DFT results

Formula; Space group; Method; Average volume per atom [Å³/atom]
monoclinic ordered Hg₀.₅Zn₀.₅S; #8; SevenNet-l3i5 (machine-learned potential); 23.5
tetragonal Al₂CoW; #123; GGA-PBEsol; 13.2